## indium(III) nitride (P63mc), wurtzite phase, under pure shear stress on the (0001) plane in the [1-100] direction
r²SCAN results
remark: not checked against measurements
engineering shear strain γ at the ideal shear strength: 33.5 %